First-principles data

Formula & Space group & System & Functional & Remark & Result \\
\hline
IrPS & P2$_1$3 & N atom occupying a S lattice site & HSE06 & - & charge-state transition level (0/-1) referenced to the VBM 0.60 eV; charge-state transition level (0/-1) under the CBM 2.11 eV \\
D03 FeCo$_3$(111) & - & Co-terminated, with Co and Co beneath & r2SCAN & - & workfunction 4.34 eV \\
MnTe$_2$S$_6$(10$\bar{1}$) & C2/m & terminated by half a layer of S, with half a layer of Te, half a layer of S, half a layer of Mn, half a layer of S, half a layer of Te, half a layer of S and S beneath & r²SCAN+rVV10 & - & displacement of surface sulfur atoms away from the middle of the slab 0.00 Å \\
Cu$_2$Al$_3$(10$\bar{1}$0) & P$\bar{3}$m1 & Al-terminated, with CuAl beneath & r2SCAN & - & workfunction 4.42 eV \\
TiV7O12 & P1 & - & r2SCAN & - & E$_{hull}$ 0.0 meV atom⁻¹; cohesive energy (E$_{coh}$) 6.32 eV/atom; theoretical density 4.94 g cm⁻³ \\
LiBiOS & Pca21 & - & r²SCAN+rVV10 & - & vertical distance between the top and bottom atoms of a layer 5.63 Å; d$_{interlayer}$ (bulk) 9.32 Å; closest interlayer contact distance 3.48 Å \\
TlTaOBr$_4$ & C2 & - & r²SCAN+rVV10 & - & E$_f$ -1.47 eV/atom \\
CsErZnSe3 & Cmcm & Zn vacancy, in the growth that favours it most & r²SCAN+rVV10 with HSE06 band edges & - & formation energy with the Fermi level at midgap -0.06 eV \\
quartz (silica) & P3$_2$21 & Ga–Na defect pair ($\mathrm{Ga_{Si}}$–$\mathrm{Na_{i}}$) & HSE06 & - & net magnetic moment of the defect with charge +1 1 μB; net magnetic moment of the defect with charge 0 0 μB \\
RuSbAs(011) & Pmn2$_1$ & terminated by half a layer of Sb, with Sb and Ru beneath, from the bulk band edges & r2SCAN & - & IP 4.63 eV \\
Ca$_2$Zr$_3$O$_8$ & C2/m & Ca on the Zr site, 2a site at (0, 0, 0) & DD-RSH-CAM & - & charge-state transition level (0/-2) referenced to the VBM 2.49 eV; charge-state transition level (0/-2) under the CBM 4.53 eV \\
C$_2$H$_8$Cl$_2$CuN$_4$(100) & C2/c & CuNCl-terminated, with N beneath, from the bulk band edges & r²SCAN+rVV10 & - & electron affinity χ 5.32 eV \\
double perovskite NaCa$_2$IO$_6$ & - & N atom occupying an O lattice site, on the 4e position, fractional coordinates 0.18, 0.17, 0.45 & r²SCAN with HSE06 band edges & - & 300 K emission peak width (FWHM) for capture of a VBM hole by the -1 charge state 0.69 eV \\
MgCd4Te5 & I-4m2 & (1110) surface, ending in MgCd4Te5 over MgCd4Te5 & r²SCAN+rVV10 & - & displacement of surface tellurium atoms away from the middle of the slab 0.21 Å; displacement of surface cadmium atoms away from the middle of the slab -0.60 Å; displacement of surface magnesium atoms away from the middle of the slab -0.56 Å \\
TaGe2 & P6222 & (10-10) surface, ending in Ta over 2 Ge and, on the other side, ending in 2 Ge over Ge & r2SCAN & - & surface energy averaged over both terminations 1.66 J m⁻²; average of the principal surface stresses (mean of both faces, tension positive) 1.7 N/m \\
SrSiN$_2$ & P2$_1$/c & Si on the N site, on the 4e position, fractional coordinates 0.28, 0.73, 0.12 & HSE06 & further charges may be stable & charge-state transition level (+3/0) referenced to the VBM 0.88 eV; charge-state transition level (+3/0) under the CBM 3.20 eV; charge-state transition level (0/-1) referenced to the VBM 1.73 eV; charge-state transition level (0/-1) under the CBM 2.34 eV \\